[MACE-MPA-0 (machine-learned potential)] AlN (F-43m), (110) surface, 4.7 Å film: surface energy = 2.28 J/m2